First-principles data

Q: What does one-shot HSE06 on r²SCAN+rVV10 orbitals and geometries give for a substrate-free ZrO<sub>2</sub> film with a thickness of 12 cation layers, cut parallel to the (010) plane of the polar Pca21 crystal (polar axis c, bare) (remark: this method missed its lab check; the k-mesh can miss a band edge)?
A: The mean bulk-based ionization potential (IP) of the top and bottom surfaces is 8.29 eV.

Q: What does r²SCAN+rVV10 give for a substrate-free HfO<sub>2</sub> film with a thickness of 4 cation layers, cut parallel to the (101) plane of the polar Pca21 crystal (polar axis c, bare) (remark: not checked against measurements; the k-mesh can miss a band edge)?
A: The ionisation potential at the positive polar surface is 5.24 eV, the ionization potential of the negatively polarized surface is 6.38 eV, the EA of the positively polarized surface is 1.93 eV, the electron affinity (EA) on the face with negative polarisation charge is 3.07 eV and the calculated bandgap energy (counting any surface states) is 3.31 eV.

Task: estimate the r²SCAN+rVV10 result for a substrate-free Hf<sub>0.5</sub>Zr<sub>0.5</sub>O<sub>2</sub> film with a thickness of 5 cation layers, cut parallel to the (111) plane of the polar Pca21 crystal (polar axis c, Hf and Zr in alternate planes, with 1 NH3 taken up on each face per 45 Å² cell) (remark: the same calculation in HSE06 missed its lab check; sensitive to the arrangement of H; the k-mesh can miss a band edge).
Answer: bulk-referenced IP on the positive side of the polarization 5.30 eV and bulk-referenced IP on the negative side of the polarization 6.84 eV

Q: What does r²SCAN+rVV10 give for an unsupported ultrathin film of rutile-phase SnO<sub>2</sub> (P42/mnm) consisting of 4 cation planes parallel to (110) (bare) (remark: not checked against measurements; the k-mesh can miss a band edge)?
A: The energy from the valence band maximum to the vacuum level (average of both surfaces) is 7.84 eV, the electron affinity χ (two-surface average) is 6.43 eV and the calculated bandgap energy (counting any surface states) is 1.41 eV.